low cristobalite (silica), uniaxially strained by -1% along [001]; MACE-MPA-0+D3(BJ) (machine-learned potential); energy relative to the unstrained cell 0.227 meV/atom; uniaxial stress, positive in tension -0.531 GPa
Ta2O5 (Cmmm), +1.6% uniaxial strain along [010]; SevenNet-l3i5 (machine-learned potential); energy relative to the unstrained cell 2.676 meV/atom; uniaxial stress, positive in tension 3.732 GPa
Fe₇Co (P2/m), uniaxial strain ∥ [010]: -3%, transverse dimensions constant; MACE-MPA-0 (machine-learned potential); energy relative to the unstrained cell 12.45 meV/atom; uniaxial stress, positive in tension -11.34 GPa
magnesium metasilicate (R3c), uniaxially strained by +3% along [0001]; MACE-MPA-0 (machine-learned potential); energy relative to the unstrained cell 7.717 meV/atom; uniaxial stress, positive in tension 9.411 GPa
Zn2SSe (P-4m2), +1.5% biaxial strain in the (110) plane; PET-OMat-S (machine-learned potential); energy relative to the unstrained cell 2.439 meV/atom; mean in-plane stress, positive in tension 1.175 GPa
Y₂ScGaN₄ (R3̄m), uniaxially strained by -1.5% along [11̄00]; SevenNet-0+D3(BJ) (machine-learned potential); energy relative to the unstrained cell 1.605 meV/atom; uniaxial stress, positive in tension -2.760 GPa
ordered In₀.₅Ga₁.₅O₃ (Cm), uniaxial strain ∥ [001]: -3%, transverse dimensions constant; PBE; energy relative to the unstrained cell 8.895 meV/atom; uniaxial stress, positive in tension -7.703 GPa
stannite-type copper cadmium tin selenide, biaxial ε_∥ = -0.5%, (001) plane; PBEsol; energy relative to the unstrained cell 0.326 meV/atom
LaAl2B (P6222), -2% uniaxial strain along [11-20]; PET-OMAD-S (machine-learned potential); energy relative to the unstrained cell 2.841 meV/atom; uniaxial stress, positive in tension -2.489 GPa
Mo₃VS₇Se (Cm), under +1.12% shear between [001] and [010]; PBE+D3(BJ); energy relative to the unstrained cell 0.543 meV/atom; shear stress 0.901 GPa
CoNbS₄, sheet, +1.5% uniaxial strain along the shortest lattice vector; MACE-MPA-0+D3(BJ) (machine-learned potential); energy relative to the unstrained cell 2.300 meV/atom; uniaxial stress, positive in tension 1.678 N/m
SnGeSb4Te8, sheet, +2% biaxial strain in its plane; PBEsol; energy relative to the unstrained cell 5.262 meV/atom; mean in-plane stress, positive in tension 2.006 N/m
MgZn₄CdO₆ (P3m1), biaxial ε_∥ = +1.6%, (0001) plane; r2SCAN (remark: doubtful: it includes the strain energy of another functional's geometry); energy relative to the unstrained cell 9.483 meV/atom
Li₇TaO₆ (R3), uniaxial strain ∥ [0001]: -1.5%, transverse dimensions constant; LDA; energy relative to the unstrained cell 1.575 meV/atom; uniaxial stress, positive in tension -3.157 GPa
hexagonal lanthanum oxysulfide, biaxial ε_∥ = +0.75%, (0001) plane; MACE-MPA-0 (machine-learned potential); energy relative to the unstrained cell 1.105 meV/atom; mean in-plane stress, positive in tension 1.155 GPa
TiNbRu₄Al₂ (R3̄m), biaxial ε_∥ = -0.5%, (0001) plane; PET-OMat-S (machine-learned potential); energy relative to the unstrained cell 0.834 meV/atom; mean in-plane stress, positive in tension -1.838 GPa
rhombohedral cesium germanium iodide, under biaxial strain of +1% in the (112̄0) plane, other dimensions fixed; MACE-MPA-0 (machine-learned potential); energy relative to the unstrained cell 0.707 meV/atom; mean in-plane stress, positive in tension 0.236 GPa
ordered Mg₀.₅Zn₀.₅O (R3̄m), biaxial ε_∥ = -1.6%, (0001) plane; PBE; energy relative to the unstrained cell 5.814 meV/atom; mean in-plane stress, positive in tension -5.777 GPa
Pt₃PdSi₄ (Pm), uniaxially strained by +0.75% along [100]; PET-OMAD-S (machine-learned potential); energy relative to the unstrained cell 0.365 meV/atom; uniaxial stress, positive in tension 1.044 GPa
MoAg (Cmmm), under +1.5% shear between [010] and [100]; PET-MAD-S 1.6 (machine-learned potential); energy relative to the unstrained cell 1.040 meV/atom; shear stress 1.336 GPa
zincblende Si₀.₅Ge₀.₅, under biaxial strain of -2.25% in the (001) plane, other dimensions fixed; Tersoff (force field); energy relative to the unstrained cell 14.18 meV/atom; mean in-plane stress, positive in tension -4.979 GPa
GaAlAsSb (P3m1), biaxial ε_∥ = -0.5%, (0001) plane; PET-MAD-S 1.6 (machine-learned potential); energy relative to the unstrained cell 0.505 meV/atom; mean in-plane stress, positive in tension -0.626 GPa
WMo₃S₅Se₃ (Cm), biaxial ε_∥ = +1.5%, (100) plane; PBE+D3(BJ); energy relative to the unstrained cell 6.477 meV/atom; mean in-plane stress, positive in tension 3.706 GPa
trigonal tellurium (P3₁21), uniaxial strain ∥ [112̄0]: -2.25%, transverse dimensions constant; r2SCAN; energy relative to the unstrained cell 1.389 meV/atom; uniaxial stress, positive in tension -0.550 GPa
brookite titanium dioxide (Pbca), biaxial ε_∥ = -4.5%, (001) plane; PBE (remark: doubtful); energy relative to the unstrained cell 44.59 meV/atom
trirutile cobalt tantalate, uniaxially strained by +1.5% along [100]; MACE-MPA-0 (machine-learned potential); energy relative to the unstrained cell 1.054 meV/atom; uniaxial stress, positive in tension 1.928 GPa
ordered Hf₀.₅Zr₀.₅O₂ (P2₁), biaxial ε_∥ = +0.8%, (100) plane; PET-OMAD-S (machine-learned potential); energy relative to the unstrained cell 1.760 meV/atom; mean in-plane stress, positive in tension 3.019 GPa
Ga₂S₂Te (I4₁md), biaxial ε_∥ = +1.2%, (001) plane; PBEsol; energy relative to the unstrained cell 1.184 meV/atom; mean in-plane stress, positive in tension 0.747 GPa
sodium iodide (Fm3̄m), under biaxial strain of +2.4% in the (110) plane, other dimensions fixed; PET-OMat-S (machine-learned potential); energy relative to the unstrained cell 4.521 meV/atom; mean in-plane stress, positive in tension 0.771 GPa
BaSrHfTiO6 (Pmmm), -0.75% uniaxial strain along [001]; MACE-MPA-0 (machine-learned potential); energy relative to the unstrained cell 0.614 meV/atom; uniaxial stress, positive in tension -1.942 GPa
wurtzite gallium phosphide (P6₃mc), uniaxially strained by -1% along [112̄0]; SevenNet-0+D3(BJ) (machine-learned potential); energy relative to the unstrained cell 0.517 meV/atom; uniaxial stress, positive in tension -0.831 GPa
GeSiN₂O (P2₁), biaxial ε_∥ = +1.5%, (100) plane; SevenNet-0 (machine-learned potential); energy relative to the unstrained cell 3.852 meV/atom; mean in-plane stress, positive in tension 3.088 GPa